{"compound": "BaIrF6", "space_group": "R-3m", "method": "DFT-r2SCAN", "largest spin moment on one atom [μB]": 0.573}
{"compound": "A-Gd2O3", "method": "DFT-r2SCAN", "largest spin moment on one atom [μB]": 6.837}
{"compound": "Hf3MnN", "space_group": "Cmcm", "system": "(110) surface, 12.4 Å film", "method": "DFT-HSE06", "largest spin moment on one atom [μB]": 4.341}
{"compound": "Sc2MnTeO8", "space_group": "Cmmm", "system": "vanadium replacing Te, 1/4 substitution", "method": "r2SCAN+rVV10", "largest spin moment on one atom [μB]": 2.585}
{"compound": "Al2SSe2", "space_group": "I41md", "system": "Cl substituting for S, 1 in 6", "method": "TASK", "largest spin moment on one atom [μB]": 0.134}
{"compound": "Cs2TlRuF6", "space_group": "Fm-3m", "system": "(110) surface, 13.0 Å film", "method": "mBEEF", "largest spin moment on one atom [μB]": 0.892}
{"compound": "TiMo2CrN4", "space_group": "Cm", "method": "DFT-HSE06", "largest spin moment on one atom [μB]": 2.455}
{"compound": "VB2F8", "space_group": "C2/m", "method": "r2SCAN+rVV10", "largest spin moment on one atom [μB]": 2.450}
{"compound": "BaTa2As2O11", "space_group": "R-3m", "system": "Ge replacing As, x_Ge = 25%", "method": "SCAN+rVV10", "remark": "doubtful: the cell's symmetry or starting geometry may have kept it from a lower structure", "largest spin moment on one atom [μB]": 0.359}
{"compound": "Na2CaSnBr6", "space_group": "R3", "system": "Hg replacing Na (site 2 of 2), 1/6 substitution", "method": "DFT-PBEsol", "remark": "doubtful: two programs disagree under PBEsol", "largest spin moment on one atom [μB]": 0.363}
{"compound": "Mg2MnPd3(10-10) surface", "space_group": "P-3m1", "system": "film 11.4 angstroms in thickness", "method": "DFT-PBEsol", "remark": "not the ground state; doubtful: the result may have an error that comes from the set-up or the analysis", "largest spin moment on one atom [μB]": 4.172}
{"compound": "Cs2MnF5", "space_group": "P4/mmm", "method": "DFT-PBEsol", "remark": "not the ground state", "largest spin moment on one atom [μB]": 3.333}